First-principles data

alpha-Al2O3 (R-3c, no. 167), pair made of substitutional N on the O site and substitutional C on the Al site, charge -1, spin 1/2, about C1 symmetry, nucleus: Al with 6 O at 1.75 to 2.13 Å, 3.12 Å from the atom with the most spin; r2SCAN on HSE06 geometries (remark: this charge is never the stable one; the sign means little, as η is near 1); ²⁷Al nuclear quadrupole coupling constant (NQCC) -7.77 MHz